DFT results

HfO2/SiO2 on Si(001), O atom (bonded to 2 Si at 1.66 to 1.67 Å with an angle of 166°; 5.5 Å from the defect's centre; 2.8 Å into the amorphous SiO2 from the Si/SiO2 interface at the channel's lower face) at an O vacancy (charge 0; 2.6 Å into the amorphous SiO2 from the SiO2/HfO2 interface nearest the channel's lower face) in a stack; PBEsol ΔSCF on HSE06 geometries (remark: atoms' shifts narrowly missed their lab check; one small model of the interface); O 1s CLS vs. the average BE in the interior of the defect-free a-SiO2 layer atop the channel 0.42 eV; initial-state ΔEB of O 1s relative to the mean line in amorphous SiO2 on the channel's upper surface without the defect 0.69 eV; final-state (core-hole screening) term of the O 1s binding-energy shift relative to the average line in the amorphous SiO2 on the channel's top face without the defect -0.27 eV
sublimation Pb2(hmds)2(OiPr)2(s) → Pb2(hmds)2(OiPr)2(g), molecular crystal, space group P-1, 1 formula unit per primitive cell; rev-vdW-DF2 (remark: this method missed its lab check on differences between like compounds; probably too high, as the crystal has no thermal expansion or disorder); Δ_subS at 298 K and 1 bar 256 J/(mol K)
amorphous Ga-Zn oxide (Ga:Zn = 1:5), Ga atom (bonded to 4 O; 3.76 Å from the defect) at an O vacancy (charge +2; the missing O was bonded to 1 Ga and 3 Zn; nearest metals Zn at 2.2 Å, Zn at 2.4 Å, Zn at 2.8 Å, Ga at 2.9 Å and Ga at 3.1 Å); HSE06 on r2SCAN geometries (remark: such values missed their lab check; a learned potential made the glass; includes a lasting rearrangement of the glass); quadrupole interaction constant C_Q of the ⁷¹Ga nucleus 19.3 MHz
amorphous In2O3, O atom (bonded to 4 In; 3.78 Å from the defect) at interstitial H (charge -1; as a hydroxyl; nearest metals In at 2.3 Å, In at 2.6 Å, In at 2.7 Å, In at 2.9 Å and In at 3.0 Å); HSE06 on r2SCAN geometries (remark: such values missed their lab check; a learned potential made the glass; metals trap two of the electrons, and in HSE06 such forms are almost never as stable as charge +1; includes a lasting rearrangement of the glass); ¹⁷O QCC (C_Q) 4.22 MHz